bare (111)-oriented nickel surface, ordered monolayer of the alcohol C8H18O (R-OH → RO* + ½ H2, R = octyl), packing density 5.5 molecules/nm², 2 per supercell | optB88-vdW on rev-vdW-DF2 geometries (remark: not checked against measurements; noisy by about 0.05 eV) | work function of the uncoated surface 5.39 eV
bare (0001)-oriented cobalt surface, ordered monolayer of the carboxylic acid C7HF5O2 (R-COOH → RCOO* + ½ H2, R = pentafluorophenyl), packing density 2.72 molecules/nm², 1 per supercell | optB88-vdW on rev-vdW-DF2 geometries (remark: not checked against measurements; noisy by about 0.05 eV) | work function of the uncoated surface 5.23 eV
bare Al(111), ordered monolayer of the carboxylic acid C7H5F9O2 (R-COOH → RCOO* + ½ H2, R = 1H,1H,2H,2H-perfluorohexyl), 2.9 molecules per nm², 1 per cell | BEEF-vdW on rev-vdW-DF2 geometries (remark: not checked against measurements) | work function of the uncoated surface 4.26 eV
bare (110)-oriented niobium surface, ordered monolayer of the carboxylic acid C9H18O2 (R-COOH → RCOO* + ½ H2, R = octyl), packing density 3.72 molecules/nm², 2 per supercell | optB88-vdW on rev-vdW-DF2 geometries (remark: not checked against measurements; noisy by about 0.05 eV) | work function of the uncoated surface 4.70 eV
bare (110)-oriented copper surface, ordered monolayer of the thiol C4H10S (R-SH → RS* + ½ H2, R = butyl), packing density 4.46 molecules/nm², 2 per supercell | r²SCAN+rVV10 on rev-vdW-DF2 geometries (remark: not checked against measurements) | work function of the uncoated surface 4.55 eV
adsorbate-free RuO2(110), ordered monolayer of the thiol C12H26S (R-SH → RS* + H*, R = dodecyl, H* on a surface anion), packing density 2.55 molecules/nm², 1 per supercell | optB88-vdW on rev-vdW-DF2 geometries (remark: not checked against measurements; r2SCAN+rVV10's magnetism here may be an artefact; noisy by about 0.05 eV) | work function of the uncoated surface 5.75 eV
bare tetragonal W2N(001), of the β-Mo2N type, ordered monolayer of the amine C18H39N (R-NH2 → RNH2*, R = octadecyl), 5.46 molecules per nm², 1 per cell | rev-vdW-DF2 (remark: not checked against measurements) | work function of the uncoated surface 4.23 eV
bare (111)-oriented iridium surface, ordered monolayer of the sulfonic acid C18H38O3S (R-SO3H → RSO3* + ½ H2, R = octadecyl), packing density 4.49 molecules/nm², 2 per supercell | r²SCAN+rVV10 on rev-vdW-DF2 geometries (remark: not checked against measurements) | work function of the uncoated surface 5.64 eV
adsorbate-free RuAl(110), ordered monolayer of the alkyne C10H18 (R-C≡CH → RCC* + ½ H2, R = octyl), packing density 3.19 molecules/nm², 2 per supercell | optB88-vdW on rev-vdW-DF2 geometries (remark: not checked against measurements; r2SCAN+rVV10's magnetism here may be an artefact; noisy by about 0.05 eV) | work function of the uncoated surface 4.92 eV
adsorbate-free ZrN(100), ordered monolayer of the carboxylic acid C13H26O2 (R-COOH → RCOO* + ½ H2, R = dodecyl), packing density 3.82 molecules/nm², 2 per supercell | optB88-vdW on rev-vdW-DF2 geometries (remark: not checked against measurements; noisy by about 0.05 eV) | work function of the uncoated surface 2.70 eV
bare (110)-oriented molybdenum surface, ordered monolayer of the thiol C11H25NS (R-SH → RS* + ½ H2, R = 11-aminoundecyl), packing density 4.77 molecules/nm², 1 per supercell | optB88-vdW on rev-vdW-DF2 geometries (remark: not checked against measurements; noisy by about 0.05 eV) | work function of the uncoated surface 4.85 eV
bare Au(111), ordered monolayer of the amine C4H11N (R-NH2 → RNH2*, R = butyl), 4.58 molecules per nm², 1 per cell | optB88-vdW on rev-vdW-DF2 geometries (remark: not checked against measurements; noisy by about 0.05 eV; without the herringbone reconstruction) | work function of the uncoated surface 5.46 eV
bare TiN(100), ordered monolayer of the sulfonic acid C18H38O3S (R-SO3H → RSO3* + ½ H2, R = octadecyl), 3.2 molecules per nm², 2 per cell | optB88-vdW on rev-vdW-DF2 geometries (remark: not checked against measurements; noisy by about 0.05 eV) | work function of the uncoated surface 3.19 eV
bare (111)-oriented silver surface, ordered monolayer of the thiol C7H8S (R-SH → RS* + ½ H2, R = benzyl), packing density 4.63 molecules/nm², 2 per supercell | BEEF-vdW on rev-vdW-DF2 geometries (remark: not checked against measurements) | work function of the uncoated surface 4.65 eV
bare (111)-oriented rhodium surface, ordered monolayer of the phosphonic acid C10H6F17O3P (R-PO(OH)2 → RPO3H* + ½ H2, R = 1H,1H,2H,2H-perfluorodecyl), packing density 3.22 molecules/nm², 2 per supercell | optB88-vdW on rev-vdW-DF2 geometries (remark: not checked against measurements; noisy by about 0.05 eV) | work function of the uncoated surface 5.47 eV
bare Pt(111), ordered monolayer of the sulfonic acid C10H5F17O3S (R-SO3H → RSO3* + ½ H2, R = 1H,1H,2H,2H-perfluorodecyl), 2.5 molecules per nm², 1 per cell | optB88-vdW on rev-vdW-DF2 geometries (remark: not checked against measurements; noisy by about 0.05 eV) | work function of the uncoated surface 6.00 eV
bare (110)-oriented tantalum surface, ordered monolayer of the carboxylic acid C3H6O2 (R-COOH → RCOO* + ½ H2, R = ethyl), packing density 4.35 molecules/nm², 1 per supercell | rev-vdW-DF2 (remark: not checked against measurements) | work function of the uncoated surface 5.01 eV
bare NiAl(110), ordered monolayer of the carboxylic acid C7HF5O2 (R-COOH → RCOO* + ½ H2, R = pentafluorophenyl), 4.33 molecules per nm², 2 per cell | optB88-vdW on rev-vdW-DF2 geometries (remark: not checked against measurements; noisy by about 0.05 eV) | work function of the uncoated surface 4.88 eV